Calculated properties

crystal, symmetry, system, functional, remark, ρ(300 K) [micro-ohm cm]
Ti3Mo, Cmcm, -, PBEsol, doubtful, 83
SrPt6B2, P6/mmm, -, r2SCAN, -, 8
Mg3TaRh4, R-3m, -, PBEsol, -, 10
PtAu3, Pmmm, -, r2SCAN, -, 3
BaAuIn2Ge, I4mm, -, r2SCAN, -, 23
Zr2InN, P63/mmc, -, r2SCAN, -, 31
LaAgPdIn, R3m, -, PBEsol, -, 71
MgZrRuRh, F-43m, -, PBEsol, -, 10
Ba4LiZn, P4/mmm, -, PBEsol, -, 76
CaZnAl, P4/nmm, -, PBEsol, -, 23
LaAuGa3, I4mm, -, PBEsol, -, 21
NbTiWSi6, P2, -, PBEsol, -, 33
RhAuSn2, P-3m1, -, PBEsol, -, 12
trigonal barium disilicide, P-3m1, +0.75% biaxial strain in the (0001) plane, PBEsol, -, 28
NbPd3Zn2, P4/mmm, -, PBEsol, -, 13
Ti3Nb3Au2, R32, -, PBEsol, -, 63